1. N,N'-dimethylacetamidinate (Me-amd) adlayer on Al/Ru-terminated RuAl(110), 1.01 nm² cell, Me-amd: N,N'-dimethylacetamidinate: optB88-vdW//rev-vdW-DF2 (remark: not checked against measurements; the surface itself rearranges; at best metastable in rev-vdW-DF2; a forced packing, past saturation) coverage-dependent average formation energy per adsorbate, θ = 4.9 nm⁻², relative to CH4, NH3 and H2 in the gas phase 4.48 eV